First-principles data

Calculations on a (11-20)-oriented surface of LiCdO2 (R-3m) (8.0 Å film) with vdW-DF-C09 yield a N(E) within ~0.2 eV of EF of 0.879 states/eV per atom.

With r²SCAN, we obtain for a (110)-oriented surface of TaReS2Te2 (Imm2) (15.3 Å film) a N(E) within ~0.2 eV of EF of 0.394 states/eV per atom.

Calculations on NaCoOTe (R3m) with GGA-PBEsol yield a N(E) within ~0.2 eV of EF of 0.694 states/eV per atom, a Fermi-surface average of vF of 2.320 10⁵ m/s, a spin polarization near EF of -51.01 % and a highest spin magnetic moment among all atomic sites of 1.587 μB.

With GGA-PBEsol, we obtain for a (001)-oriented surface of CdO (Fm-3m) (4.7 Å film) (remark: doubtful) a N(E) within ~0.2 eV of EF of 0.074 states/eV per atom.

With GGA-PBEsol, we obtain for a (11-20)-oriented surface of NiFe (R-3m) (7.4 Å film) a N(E) within ~0.2 eV of EF of 1.022 states/eV per atom, a spin polarization near EF of -67.79 % and a highest spin magnetic moment among all atomic sites of 2.917 μB.

Calculations on 1T-TiSe2 with rev-vdW-DF2 yield a N(E) within ~0.2 eV of EF of 0.320 states/eV per atom and a Fermi-surface average of vF of 4.186 10⁵ m/s.

Calculations on a (001)-oriented surface of Al2Cu (Immm) (16.6 Å film) with RPBE yield a N(E) within ~0.2 eV of EF of 0.320 states/eV per atom.

Calculations on a (010)-oriented surface of CoFe (P21/m) (8.0 Å film) with GGA-PBE yield a N(E) within ~0.2 eV of EF of 0.944 states/eV per atom, a spin polarization near EF of -68.25 % and a highest spin magnetic moment among all atomic sites of 2.811 μB.